Calculated properties

Task: estimate the DFT (r2SCAN) result for fcc Al Σ3 (11 11 -7)/(-1 -1 17) [1-10] asymmetric tilt grain boundary (remark: not checked against measurements; a lower structure may exist).
Answer: work of separation to the crystal's plain, relaxed faces 1.62 J/m²

Task: estimate the HSE06 (relaxed in HSE06) result for an O vacancy with one H inside, in amorphous InZnO (cation ratio In:Zn = 1:2) (mean over sites, E_F = E_CBM, vs. ½O2 and ½H2) (remark: a learned potential made the glass; not checked against measurements; some of its traps are shallow in r2SCAN, and may ionise in a larger cell).
Answer: formation energy (charge -1) 4.48 eV

Task: estimate the r2SCAN+rVV10//rev-vdW-DF2 result for (CH3)3CNH(ads) → (CH3)3CN(ads) + H(ads) on hexagonal MoSi2(10-11) (Si termination) (remark: the same calculation in rev-vdW-DF2 missed its lab check).
Answer: activation barrier from the adsorbed reactant 1.14 eV

Task: estimate the DFT (r2SCAN) result for an O vacancy (charge +1; the missing O was bonded to 3 In and 1 Zn; nearest metals In at 1.9 Å, Zn at 2.2 Å, In at 2.5 Å, In at 2.8 Å and In at 2.9 Å) in amorphous InGaZnO4 of low density (5.53 g/cm³) (remark: not checked against measurements; a learned potential made the glass; this form is never the stable one in HSE06).
Answer: standard deviation of the whole ESR pattern from In, Ga and H hyperfine splittings 244.1 mT, standard deviation of the whole ESR pattern from In, Ga and H hyperfine splittings (without the nucleus that adds most) 33.3 mT and participation ratio of the spin (as a share of a cell of about 170 atoms) 0.059

Q: What does PBE0-D3(BJ)//ωB97X-D3(BJ) give for the gas-phase ion-pair formation e⁻ + GaMe3 → GaMe2⁺ + CH3⁻ + e⁻ (remark: not checked against measurements)?
A: The thermochemical threshold energy at 0 K is 9.11 eV.

Task: estimate the RPBE result for O solute in an interstitial site of the asymmetric Σ17 (61.9°) (1 -5 5)/(-7 -1 1) grain boundary of bcc Mo (stability rank 51 (of 60 sites, from the most stable down) by ML interatomic potential, 0.71 solute atoms per nm² of area) (remark: not checked against measurements).
Answer: segregation energy from its most stable site in bulk Mo (negative if bound) -0.81 eV

Task: estimate the ωB97M-V//ωB97X-D3(BJ) result for the gas-phase dissociation InEt2(hmds)⁺ → InEt2 + hmds⁺ (rearranged) (hmds: bis(trimethylsilyl)amido) (remark: not checked against measurements).
Answer: dissociation energy at 0 K 1.85 eV

Task: estimate the LAK on r2SCAN geometries result for an In atom (with a share of the trapped electrons; neighbours O at 2.12, 2.18, 2.34 and 2.49 Å; nearest metal In at 2.79 Å; 3.41 Å from the defect) at interstitial H (charge -1; as a hydroxyl; nearest metals Ga at 2.4 Å, In at 2.4 Å, Ga at 2.4 Å, In at 2.7 Å and Ga at 2.7 Å) in amorphous InGaO_x (In/Ga = 2/1) (remark: such values missed their lab check, which had only other elements; a learned potential made the glass; the structure isn't a minimum in HSE06; metals trap two of the electrons, and in HSE06 such forms are almost never as stable as charge +1).
Answer: quadrupole coupling C_Q of ¹¹⁵In -472 MHz and field-gradient asymmetry η 0.09

Task: estimate the RPBE//rev-vdW-DF2 result for HCN adsorbed on Rh(111) with a precoverage of 2.0 CN nm⁻² (surface cell area 1.01 nm²) (remark: the same calculation in rev-vdW-DF2 missed its lab check on clean surfaces).
Answer: adsorption energy (negative if bound) -0.72 eV and change in adsorption energy from the clean surface (positive if weaker) 0.06 eV

Q: What does DFT (LDA) give for a 4-layer stack of MoSe2 in AbA BcB CaC AbA stacking (sites lettered from the bottom, anions in capitals) (remark: not checked against measurements)?
A: The valence band maximum relative to the vacuum above is -5.272 eV and the conduction band minimum relative to the vacuum above is -4.445 eV.

Task: estimate the ωB97X-D3(BJ) result for gaseous AlCpMe2⁻ (doublet, rearranged, anion of: (cyclopentadienyl)dimethylaluminium) (remark: the ion is at best metastable).
Answer: Hirshfeld charge on the Al atom 0.16 e and Hirshfeld spin population on the Al atom 0.71

Task: estimate the HSE06 ΔSCF on r2SCAN+rVV10 geometries result for a C atom (in C2H5Al; bonded to 3 H and C) of the adsorbed product of the step O-H* + O-AlEt2* → (O)2AlEt* + C2H6 (earlier: AlEt3 monomer binds at O-H and loses Et as C2H6) on hydroxylated α-Al2O3(0001), with 15.3 bridging OH per nm² (coverage 0.73 per nm²) (remark: not checked against measurements; the product may have lower forms).
Answer: core-level C 1s binding-energy shift (relative to C bonded to 3 H and C in gaseous AlEt3) -1.06 eV

Q: What does CCSD(T)//ωB97X-D3(BJ) give for gaseous ZrHF3 (name: trifluorohydridozirconium) (remark: not checked against measurements)?
A: The vertical ionization energy is 11.71 eV, the adiabatic ionization energy is 10.78 eV, the adiabatic electron affinity is 0.51 eV and the anion vertical detachment energy is 1.44 eV.

Q: What does ωB97M-V//ωB97X-D3(BJ) give for the gas-phase dissociative electron attachment e⁻ + BuPO3H2 → CH2CH2P(O)(OH)2⁻ (rearranged) + C2H5 (parent molecule: butylphosphonic acid) (remark: not checked against measurements)?
A: The thermochemical threshold energy at 0 K is 0.32 eV.

Task: estimate the rev-vdW-DF2 result for N on Te's site in free-standing monolayer 2H-MoTe2 (remark: a lower bound, as the guest's own compounds aren't counted; not checked against measurements).
Answer: formation energy when neutral (Mo-rich, with N from N2 gas) 0.42 eV and formation energy when neutral (Te-rich, with N from N2 gas) 0.69 eV

Q: What does CCSD(T)//ωB97X-D3(BJ) give for the gas-phase dissociative ionization e⁻ + ZrMe2 → ZrMe + CH3⁺ + 2 e⁻ (remark: not checked against measurements; a ground state's spin is unsure; spin-contaminated)?
A: The thermochemical threshold energy at 0 K is 12.65 eV.

Q: What does PBE0-D3(BJ)//ωB97X-D3(BJ) give for the polar dissociation of an isolated ReOF4 molecule to ReOF3⁺ and F⁻ by electron impact (remark: not checked against measurements)?
A: The thermochemical threshold energy at 0 K is 11.06 eV.

Q: What does DD-PBE0 on HSE06 geometries give for interstitial Fe in GaN (charge +1, spin 3/2, about C3v symmetry, nucleus: N with 4 Ga at 1.95 to 2.00 Å, 2.47 Å from the atom with the most spin, mean of 3 alike)?
A: The isotropic ¹⁴N hyperfine coupling a is 5.55 MHz, the axial ¹⁴N hyperfine coupling b (A∥ = a + 2b) is 0.79 MHz, the quadrupole coupling eQVzz/h of ¹⁴N is -0.34 MHz and the net spin on the atom (in its Voronoi cell) is 0.030 electrons.

Task: estimate the HSE06 (relaxed in HSE06) result for one N atom replacing one O atom in amorphous Ga-Zn oxide (Ga:Zn atomic ratio 5:1) (site: O, original bonds: O–Ga 1.86 Å, O–Ga 1.89 Å, O–Ga 1.98 Å) (remark: a learned potential made the glass; not checked against measurements, and a related check on crystals missed; the RPA puts such levels lower in energy; one site in one model; may include the glass's own relaxation).
Answer: transition level below conduction band (+1/-1) 1.78 eV

Q: What does scalar-relativistic r2SCAN give for the B–I pair (neutral atoms, isolated) (spin treatment: unrestricted, state: lowest found)?
A: The expectation value of S² (0.5 Å apart) is 2.00, the expectation value of S² (0.6 Å apart) is 2.00, the expectation value of S² (0.7 Å apart) is 2.01, the expectation value of S² (0.8 Å apart) is 2.01, the expectation value of S² (0.9 Å apart) is 2.01 and the expectation value of S² (1 Å apart) is 2.01.

Q: What does DFT (r2SCAN) give for an O atom (bonded to 1 In and 3 Zn; 2.93 Å from the defect) at an O vacancy holding two H (charge 0; as two H on metals; the missing O was bonded to 2 In and 2 Zn; nearest metals In at 2.1 Å, Zn at 2.2 Å, Zn at 2.3 Å, In at 2.3 Å and Zn at 3.3 Å) in amorphous In-Zn oxide (In:Zn = 2:1) (remark: not checked against measurements; a learned potential made the glass; with the core hole its sign may differ)?
A: The initial-state O 1s binding-energy shift (relative to its element's mean in the defect-free film) is 0.08 eV and the initial-state O 1s binding-energy shift (relative to the same atom without the defect) is -0.09 eV.

Q: What does LC-ωPBE-D3(BJ)/SMD//B3LYP-D4 give for the oxidation of the Ge-Si bond in the SiGe cluster model Ge(SiH3)(OH)2-SiH3 by aqueous peracetic acid (with 3 more explicit water molecules and 1 mol dm⁻³ etchant, oxidation in more than one step, not the most favourable route found) (remark: this method missed its lab check; ωB97M-V's barriers for Ge and SiGe are far above those from measured etch rates)?
A: The Gibbs energy barrier at 25 °C (largest rise from the reactants or any minimum reached first) is 96.1 kJ/mol.

Q: What does hybrid DFT (HSE06) give for interstitial B in GeAsSe (space group Pnna) (remark: a charge may not be stable; a lower state may be missing; this method missed its lab check)?
A: The highest stable charge is 3 e.

Task: estimate the DFT (r2SCAN) result for S-site N adjacent to S-site O in 2H-MoS2 (2H stacking, cell parameters taken from experiment, defect charge -1).
Answer: Bader charge of Mo (mean over 3 atoms 1.7 Å from the defect's centre) 1.50 e, Bader charge of S (mean over 4 atoms 3.4 Å from the defect's centre) -0.65 e and Bader charge of S (mean over 7 atoms 3.5 Å from the defect's centre) -0.65 e